Simulation summary

| compound | symmetry | system | functional | remark | result |
|---|---|---|---|---|---|
| 4H-carborundum | P63mc, No. 186 | antisite C on the Si sublattice complexed with a Si vacancy defect, global-minimum configuration found for each charge state | HSE | the spin is unsure; not checked against measurements | change in defect formation energy at -1.5% volumetric strain under hydrostatic deformation, charge state 0 -156 meV; change in defect formation energy at +1.5% volumetric strain under hydrostatic deformation, charge state 0 136 meV; E_form(ε_biax = -2%) − E_form(ε_biax = 0), (001) plane, q = 0 -475 meV; E_form(ε_biax = +2%) − E_form(ε_biax = 0), (001) plane, q = 0 264 meV; formation enthalpy change of the defect in charge state 0 with uniaxial loading along [100] to -1% strain, preferred orientation -93 meV; formation enthalpy change of the defect in charge state 0 with uniaxial loading along [100] to +1% strain, preferred orientation 45 meV |
| m-hafnium dioxide | - | In-on-Hf substitution complexed with a Ta-on-Hf substitution, global-minimum configuration found for each charge state | HSE | the supercell may bias an open shell's anisotropy; not checked against measurements | hydrostatic strain-induced shift in formation energy for charge state q = -1 at ΔV/V = -1.5%, with E_F at the valence band maximum 49 meV; hydrostatic strain-induced shift in formation energy for charge state q = -1 at ΔV/V = +1.5%, with E_F at the valence band maximum -30 meV; strain-induced shift in formation energy under -2% in-plane biaxial strain on (001), q = -1, E_F = E_VBM 59 meV; strain-induced shift in formation energy under +2% in-plane biaxial strain on (001), q = -1, E_F = E_VBM -56 meV; formation energy change ΔE_form at the VBM for defect charge -1 (uniaxial stress ∥ [100], -1% strain) 47 meV; formation energy change ΔE_form at the VBM for defect charge -1 (uniaxial stress ∥ [100], +1% strain) -48 meV |
| Si (elemental silicon) | - | substitutional Ga dopant complexed with the Fe interstitial, global-minimum configuration found for each charge state | HSE | - | hydrostatic strain-induced shift in formation energy for charge state q = +1 at ΔV/V = -1.5%, with E_F at the valence band maximum 94 meV; hydrostatic strain-induced shift in formation energy for charge state q = +1 at ΔV/V = +1.5%, with E_F at the valence band maximum -91 meV; change in defect formation energy at -2% biaxial strain in the (001) plane, most favorable orientation, charge state +1, Fermi level at the VBM 241 meV; change in defect formation energy at +2% biaxial strain in the (001) plane, most favorable orientation, charge state +1, Fermi level at the VBM 6 meV; formation energy at -1% strain under [110] uniaxial stress relative to the unstrained crystal, charge state +1, energetically most favourable orientation, Fermi level at the valence band maximum 97 meV; formation energy at +1% strain under [110] uniaxial stress relative to the unstrained crystal, charge state +1, energetically most favourable orientation, Fermi level at the valence band maximum -6 meV |
| beta-Ga2O3 | C2/m | Ca on Ga's site next to Ti on Ga's site, in its lowest form at each charge | HSE | the supercell may bias an open shell's anisotropy; not checked against measurements | hydrostatic strain-induced shift in formation energy for charge state q = +1 at ΔV/V = -1.5%, with E_F at the valence band maximum 234 meV; hydrostatic strain-induced shift in formation energy for charge state q = +1 at ΔV/V = +1.5%, with E_F at the valence band maximum -239 meV; strain-induced shift in formation energy under +2% in-plane biaxial strain on (001), q = +1, E_F = E_VBM -402 meV; formation energy change ΔE_form at the VBM for defect charge +1 (uniaxial stress ∥ [100], -1% strain) 53 meV; formation energy change ΔE_form at the VBM for defect charge +1 (uniaxial stress ∥ [100], +1% strain) -50 meV |